DFT results

We ran r²SCAN on Na2La2Ti3O10 (space group I4/mmm) and found that its bulk modulus is 135 GPa.
When TiSnF6 (space group Fm-3m) is calculated with r²SCAN, the bulk modulus is 56 GPa.
When Dy2Ru2GaSi3 (space group #11) is calculated with r²SCAN, the bulk modulus is 129 GPa.
When NaSrSc2Zn6 (space group #160) is calculated with r2SCAN+rVV10, the bulk modulus is 32 GPa.
When BiAlSnO6 (space group #102) is calculated with r2SCAN+rVV10, the bulk modulus is 198 GPa.
We ran r2SCAN+rVV10 on ZnInSnN3 (space group #9) and found that its bulk modulus is 150 GPa.
We ran r²SCAN on Zr3CoSi3 (space group #62) and found that its bulk modulus is 160 GPa.
When Ta2PdC (space group #164) is calculated with r²SCAN, the bulk modulus is 225 GPa.